Crystal, Space group, Method, Remark, Energy of mixing from MgAgSb and MgAuSb in the F-43m structure [meV/atom]
AgAuMg2Sb2, P-4m2, LAK, doubtful: it includes the strain energy of another functional's geometry, 2.514